Simulation summary

Within r²SCAN, an O atom (bonded to 1 In, 2 Ga and 1 Zn; 2.85 Å from the defect) at interstitial H (charge -1; as a hydroxyl; nearest metals Ga at 2.5 Å, Zn at 2.6 Å, Ga at 2.6 Å, In at 2.8 Å and Ga at 3.0 Å) in a-InGaZnO4 model prepared by cooling at 270 K/ps (remark: such values missed their lab check; a learned potential made the glass; metals trap two of the electrons, and in HSE06 such forms are almost never as stable as charge +1; includes a lasting rearrangement of the glass) is found to have a C_Q (e²qQ/h) of ¹⁷O of 3.35 MHz and a quadrupolar asymmetry parameter ηQ of 0.15.